{"formula": "gaseous TiCp⁺", "case": "triplet, cation of: (cyclopentadienyl)titanium", "xc": "B2GP-PLYP-D3(BJ)//ωB97X-D3(BJ)", "remark": "the singlet is spin-contaminated, so the true gap is probably about twice this", "S–T gap E_singlet − E_triplet (without ZPVE) [eV]": 0.42}
{"formula": "gaseous FeF(CO)2⁻", "case": "triplet, anion of: dicarbonylfluoroiron", "xc": "ωB97M-V//ωB97X-D3(BJ)", "remark": "the singlet is spin-contaminated, so the true gap may differ much; spin-contaminated", "S–T gap E_singlet − E_triplet (without ZPVE) [eV]": 0.54}
{"formula": "gaseous Rh(NH3)⁻", "case": "triplet, anion of: amminerhodium", "xc": "B2GP-PLYP-D3(BJ)//ωB97X-D3(BJ)", "remark": "the singlet is spin-contaminated, so the true gap is probably about twice this; spin-contaminated; more diffuse functions might bind the anion more; the ion is at best metastable", "S–T gap E_singlet − E_triplet (without ZPVE) [eV]": 0.36}
{"formula": "gaseous Re(OH)3", "case": "name: trihydroxorhenium", "xc": "r2SCAN-D4//ωB97X-D3(BJ)", "remark": "the singlet is spin-contaminated, so the true gap is probably about twice this", "S–T gap E_singlet − E_triplet (without ZPVE) [eV]": 0.35}
{"formula": "gaseous MoO(OH)⁺", "case": "triplet, cation of: hydroxooxomolybdenum", "xc": "B2GP-PLYP-D3(BJ)//ωB97X-D3(BJ)", "remark": "the singlet is spin-contaminated, so the true gap is probably about twice this", "S–T gap E_singlet − E_triplet (without ZPVE) [eV]": 0.27}
{"formula": "gaseous PtOF⁻", "case": "triplet, anion of: fluorooxoplatinum", "xc": "B2GP-PLYP-D3(BJ)//ωB97X-D3(BJ)", "remark": "the singlet is spin-contaminated, so the true gap is probably about twice this", "S–T gap E_singlet − E_triplet (without ZPVE) [eV]": 0.30}
{"formula": "gaseous WF4(NH2)⁻", "case": "triplet, anion of: amidotetrafluorotungsten", "xc": "PBE0-D3(BJ)//ωB97X-D3(BJ)", "remark": "the singlet is spin-contaminated, so the true gap is probably about twice this", "S–T gap E_singlet − E_triplet (without ZPVE) [eV]": 0.28}
{"formula": "gaseous V(O)Me2⁻", "case": "triplet, anion of: dimethyloxovanadium", "xc": "r2SCAN-D4//ωB97X-D3(BJ)", "remark": "the singlet is spin-contaminated, so the true gap is probably about twice this", "S–T gap E_singlet − E_triplet (without ZPVE) [eV]": 0.21}
{"formula": "gaseous SbOF2⁺", "case": "triplet, cation of: difluorooxoantimony", "xc": "r2SCAN-D4//ωB97X-D3(BJ)", "remark": "a ground state's spin is unsure", "S–T gap E_singlet − E_triplet (without ZPVE) [eV]": -0.13}
{"formula": "gaseous TiI2", "case": "name: titanium diiodide", "xc": "B2GP-PLYP-D3(BJ)//ωB97X-D3(BJ)", "remark": "the singlet is spin-contaminated, so the true gap is probably about twice this", "S–T gap E_singlet − E_triplet (without ZPVE) [eV]": 0.45}
{"formula": "gaseous CCl⁻", "case": "triplet, anion of: chloromethylidyne radical", "xc": "PBE0-D3(BJ)//ωB97X-D3(BJ)", "remark": "the singlet is spin-contaminated, so the true gap is probably about twice this", "S–T gap E_singlet − E_triplet (without ZPVE) [eV]": 0.34}
{"formula": "gaseous HfF⁻", "case": "triplet, anion of: hafnium monofluoride", "xc": "PBE0-D3(BJ)//ωB97X-D3(BJ)", "remark": "the singlet is spin-contaminated, so the true gap is probably about twice this; more diffuse functions might bind the anion more; the ion is at best metastable", "S–T gap E_singlet − E_triplet (without ZPVE) [eV]": 0.11}
{"formula": "gaseous CI⁻", "case": "triplet, anion of: iodomethylidyne radical", "xc": "B2GP-PLYP-D3(BJ)//ωB97X-D3(BJ)", "remark": "the singlet is spin-contaminated, so the true gap is probably about twice this", "S–T gap E_singlet − E_triplet (without ZPVE) [eV]": 0.41}
{"formula": "gaseous PtF5⁺", "case": "triplet, cation of: platinum pentafluoride", "xc": "B2GP-PLYP-D3(BJ)//ωB97X-D3(BJ)", "remark": "the singlet is spin-contaminated, so the true gap is probably about twice this", "S–T gap E_singlet − E_triplet (without ZPVE) [eV]": 0.16}
{"formula": "gaseous WClBr2⁺", "case": "triplet, cation of: dibromochlorotungsten", "xc": "PBE0-D3(BJ)//ωB97X-D3(BJ)", "remark": "the singlet is spin-contaminated, so the true gap may differ much; a ground state's spin is unsure", "S–T gap E_singlet − E_triplet (without ZPVE) [eV]": 0.15}
{"formula": "gaseous Co(MeCp)(CO)", "case": "name: carbonyl(methylcyclopentadienyl)cobalt", "xc": "PBE0-D3(BJ)//ωB97X-D3(BJ)", "remark": "the singlet is spin-contaminated, so the true gap is probably about twice this", "S–T gap E_singlet − E_triplet (without ZPVE) [eV]": 0.52}
{"formula": "gaseous Rh(NMe2)", "case": "name: (dimethylamido)rhodium", "xc": "ωB97M-V//ωB97X-D3(BJ)", "remark": "the singlet is spin-contaminated, so the true gap is probably about twice this", "S–T gap E_singlet − E_triplet (without ZPVE) [eV]": 0.19}
{"formula": "gaseous TaI3", "case": "name: tantalum triiodide", "xc": "PBE0-D3(BJ)//ωB97X-D3(BJ)", "remark": "the singlet is spin-contaminated, so the true gap may differ much; a ground state's spin is unsure", "S–T gap E_singlet − E_triplet (without ZPVE) [eV]": 0.20}
{"formula": "gaseous MoBr(CO)2⁻", "case": "triplet, anion of: bromodicarbonylmolybdenum", "xc": "r2SCAN-D4//ωB97X-D3(BJ)", "remark": "the singlet is spin-contaminated, so the true gap may differ much", "S–T gap E_singlet − E_triplet (without ZPVE) [eV]": 0.11}
{"formula": "gaseous Si(NEt2)⁻", "case": "triplet, anion of: (diethylamido)silicon", "xc": "r2SCAN-D4//ωB97X-D3(BJ)", "remark": "the singlet is spin-contaminated, so the true gap may differ much; a ground state's spin is unsure; more diffuse functions might bind the anion more", "S–T gap E_singlet − E_triplet (without ZPVE) [eV]": 0.08}
{"formula": "gaseous Bi(NH2)", "case": "name: amidobismuth", "xc": "B2GP-PLYP-D3(BJ)//ωB97X-D3(BJ)", "remark": "the singlet is spin-contaminated, so the true gap is probably about twice this", "S–T gap E_singlet − E_triplet (without ZPVE) [eV]": 0.25}
{"formula": "gaseous MoCpBr2⁺", "case": "triplet, cation of: dibromo(cyclopentadienyl)molybdenum", "xc": "B2GP-PLYP-D3(BJ)//ωB97X-D3(BJ)", "remark": "the singlet is spin-contaminated, so the true gap is probably about twice this", "S–T gap E_singlet − E_triplet (without ZPVE) [eV]": 0.18}
{"formula": "gaseous Ga(OH2)⁻", "case": "triplet, in loosely held pieces, anion of: aquagallium", "xc": "ωB97M-V//ωB97X-D3(BJ)", "remark": "the singlet is spin-contaminated, so the true gap is probably about twice this", "S–T gap E_singlet − E_triplet (without ZPVE) [eV]": 0.15}
{"formula": "gaseous CrBr3⁺", "case": "triplet, cation of: chromium tribromide", "xc": "PBE0-D3(BJ)//ωB97X-D3(BJ)", "remark": "the singlet is spin-contaminated, so the true gap is probably about twice this; a ground state's spin is unsure", "S–T gap E_singlet − E_triplet (without ZPVE) [eV]": 0.53}